Calculated properties

crystal & space group & measured & theory & centre wavenumber of the strongest Raman band [cm⁻¹] & % of total integrated Raman intensity in the dominant peak & Raman efficiency dS/dΩ of the most intense line [×10⁻⁹ per cm per sr] & Raman scattering efficiency integrated over the whole spectrum [×10⁻⁹ per cm per sr] & directionally averaged high-frequency permittivity \\
\hline
Sr6CaSn(BO3)6 & R-3 & - & DFT (r2SCAN) & 360 & 24 & 35 & 150 & 3.01 \\
AgY₅Se₈ & F4̄3m, #216 & - & r2SCAN+rVV10 and r2SCAN & 122 & 25 & 600 & 2400 & 6.04 \\
LaMoO4Br & Pc & - & DFT (r2SCAN) & 903 & 30 & 510 & 1700 & 4.38 \\
BiCu2AlSe4 & I-42m & - & r2SCAN+rVV10 and r2SCAN & 170 & 36 & 9200 & 25000 & 9.73 \\
LuInO3 & P63cm & - & DFT (r2SCAN) & 613 & 49 & 260 & 520 & 4.17 \\
double perovskite TaYSr₂O₆ & - & - & DFT (r2SCAN) & 800 & 18 & 39 & 220 & 4.04 \\
brannerite-type V₂MgO₆ & C2/m, #12 & - & DFT (r2SCAN) & 962 & 26 & 960 & 3700 & 4.67 \\
rutile TiO2 & P42/mnm & electronic permittivity = 7.37 (rutile, weighted mean over directions) & DFT (r2SCAN) & 600 & 61 & 1900 & 3100 & 7.00 \\